formula, case, theory, remark, result
bare tungsten(110), "reaction Hf(MeCp)2Me2 → C14H19Hf* + H* (by C-H scission; Hf(MeCp)2Me2 = dimethylbis(methylcyclopentadienyl)hafnium) at a full inhibitor layer of acetic acid (bound by AcOH → C2H3O2* + ½ H2; 7.4 per nm²), less one molecule per cell,, at a gas pressure of 10 Pa, in a 1.48 nm² simulation cell", transition-state theory on r²SCAN+rVV10, not checked against measurements; its electronic state is in doubt; with estimated vibrations, Arrhenius activation energy referenced to the adsorbed state at 250 °C 2.24 eV; base-10 logarithm of the Arrhenius A factor for reaction from the adsorbed precursor state in s⁻¹ at 250 °C 11.3; log10(k/s⁻¹) from the adsorbed state at 250 °C -10.3
non-crystalline HfO₂ with 6.7 surface OH groups per square nanometer, "reaction O-H* + SiMe2(nOct)(NMe2) → O-SiMe2(nOct)* + HNMe2 (SiMe2(nOct)(NMe2) = (dimethylamino)dimethyl(octyl)silane), simulation cell cross-section 2.39 nm²", r²SCAN+rVV10, this method missed its lab check on barriers; a lower path may exist; includes a rearrangement of the surface; one patch of a glass that a learned potential made, activation barrier from the adsorbed state 1.44 eV
clean TiN(100), "reaction Mo(CO)6 → Mo(CO)5* + CO* at a full inhibitor layer of 2,2,6,6-tetramethyl-3,5-heptanedione (enol) (bound by Hthd → C11H19O2* + ½ H2; 1.7 per nm²), simulation cell cross-section 1.78 nm²", rev-vdW-DF2//r²SCAN+rVV10, not checked against measurements, "ΔE, separated reactants → adsorbed products 0.27 eV"
"a-SiO₂/O-Co(C₅H₅)* with 4.1 OH nm⁻², formed via O-H* + CoCp2 → O-Co(C₅H₅)* + CpH", "reaction Co(C5H5)* + H2 → CoH(C5H5)* + H* (with that H on an atom that held the fragment), at a gas pressure of 10 Pa, in a 1.45 nm² simulation cell", transition-state theory on HSE06-D3(BJ)//r²SCAN+rVV10, "not checked against measurements; a spin crossing wasn't calculated; an unconfirmed saddle; one patch of a glass that a learned potential made; the precursor's own reaction is doubtful; the product can fall back, so it assumes a further step that takes 1 s; the slab has a lower form; with estimated vibrations", "log10(net TOF / s⁻¹) at 150 °C, without competing reactions -21.8; log10(net TOF / s⁻¹) at 250 °C, without competing reactions -20.1; log10(net TOF / s⁻¹) at 350 °C, without competing reactions -18.9; log10(net TOF / s⁻¹) at 450 °C, without competing reactions -18.1"
bare ruthenium(0001), "reaction Co(CO)3(NO) → Co(CO)2(NO)* + CO* at a full inhibitor layer of (dimethylamino)trimethylsilane (bound by SiMe3(NMe2) → SiC5H14N* + ½ H2; 1.9 per nm²), less one molecule per cell,, at a gas pressure of 10 Pa, in a 1.57 nm² simulation cell", transition-state theory on r²SCAN+rVV10, not checked against measurements; an unconfirmed saddle; with estimated vibrations, "log10(net TOF / s⁻¹) at 150 °C, without competing reactions 4.3; log10(net TOF / s⁻¹) at 250 °C, without competing reactions 4.2; log10(net TOF / s⁻¹) at 350 °C, without competing reactions 4.0"
"amorphous Si3N4 with 4.3 NH2 and 4.3 NH per nm², carrying the product of N-H* + Ru(EtCp)(NC4H4) → N-Ru(EtCp)* + pyrrole", "reaction Ru(EtCp)* + H2 → RuH(EtCp)* + H* (with that H on an atom that held the fragment), 1.16 nm² cell, gas at 10 Pa", transition-state theory on rev-vdW-DF2//r²SCAN+rVV10, not checked against measurements; a higher saddle may lie on the way; a lower path may exist; its edge-sharing tetrahedra may be unusually reactive; one patch of a glass that a learned potential made; the precursor's own reaction is doubtful; the slab has a lower form, "Arrhenius activation energy referenced to the adsorbed state at 250 °C 0.98 eV; log10(k/s⁻¹) from the adsorbed state at 250 °C 1.0; log10 of the reverse rate constant in s⁻¹ at 250 °C 4.4; log₁₀ of the forward reaction rate per surface site (s⁻¹) at 250 °C, back reaction ignored -6.6"
bare copper(111), "reaction SiH2(NEt2)2 → C8H21N2Si* + H* (by C-H scission; SiH2(NEt2)2 = bis(diethylamino)silane) at a full inhibitor layer of aniline (bound by aniline → C6H6N* + ½ H2; 5.4 per nm²), less one molecule per cell,, at a gas pressure of 10 Pa, in a 1.48 nm² simulation cell", transition-state theory on optB88-vdW//r²SCAN+rVV10, not checked against measurements; assumes that the H is carried off; with estimated vibrations, "log10(net TOF / s⁻¹) at 150 °C, without competing reactions -20.6; log10(net TOF / s⁻¹) at 250 °C, without competing reactions -17.2; log10(net TOF / s⁻¹) at 350 °C, without competing reactions -14.9"
Mo(110) with a (2×1) array of threefold-coordinated O adatoms at a coverage of 0.5 ML, "reaction HfCp(NMe2)3 → C11H22HfN3* + H* (by C-H scission, on the surface's metal atoms; HfCp(NMe2)3 = (cyclopentadienyl)tris(dimethylamido)hafnium), at a gas pressure of 10 Pa, in a 1.12 nm² simulation cell", transition-state theory on optB88-vdW//r²SCAN+rVV10, r2SCAN+rVV10 missed its lab check on sticking probabilities; a lower path may exist; other bonds change too; with estimated vibrations, log10 of the reverse rate constant in s⁻¹ at 250 °C -0.7; decadic logarithm of the reaction probability per incident molecule at 250 °C 0.0
"Mo native oxide, modeled as a-MoO₃ with 4.1 OH/nm²", "H2 adsorbed on a full inhibitor layer of acetic acid (bound by AcOH + OH* → C2H3O2* + H2O; 4.1 per nm²), simulation cell cross-section 1.46 nm²", transition-state theory on ωB97M-V//r²SCAN+rVV10, r2SCAN+rVV10 missed its lab check on layers' densities and losses; one patch of a glass that a learned potential made; the reference surface relaxed to a lower form, base-10 logarithm of the rate constant for desorption of the intact molecule in s⁻¹ at 150 °C 12.9; base-10 logarithm of the rate constant for desorption of the intact molecule in s⁻¹ at 250 °C 12.9; base-10 logarithm of the rate constant for desorption of the intact molecule in s⁻¹ at 350 °C 12.8; base-10 logarithm of the rate constant for desorption of the intact molecule in s⁻¹ at 450 °C 12.8
bare iridium(111), "tricarbonyl(trimethylenemethane)ruthenium adsorbed on a full inhibitor layer of (dimethylamino)trimethylsilane (bound by SiMe3(NMe2) → SiC5H14N* + ½ H2; 1.9 per nm²), simulation cell cross-section 1.59 nm²", transition-state theory on r²SCAN+rVV10, not checked against measurements; it binds more strongly between the inhibitors; rates may be too high at low temperature; with estimated vibrations, "Arrhenius E_des for intact molecular desorption at 250 °C 0.57 eV; log₁₀ of the Arrhenius prefactor for desorption of the intact molecule, in s⁻¹, at 250 °C 17.6; base-10 logarithm of the rate constant for desorption of the intact molecule in s⁻¹ at 150 °C 10.8; base-10 logarithm of the rate constant for desorption of the intact molecule in s⁻¹ at 250 °C 12.1; base-10 logarithm of the rate constant for desorption of the intact molecule in s⁻¹ at 350 °C 12.9"
distorted bare cubic TaN(100) surface, "reaction MoO2(acac)2 → C10H13MoO6* + H* (by C-H scission, with the H going to the surface's N; MoO2(acac)2 = bis(acetylacetonato)dioxomolybdenum), simulation cell cross-section 1.54 nm²", optB88-vdW//r²SCAN+rVV10, r2SCAN+rVV10 missed its lab check on barriers; crowded by its periodic images; its electronic state is in doubt; other bonds change too; the ideal slab's distortion is peculiar to this cell, greatest barrier out of a local minimum on the reaction path 1.25 eV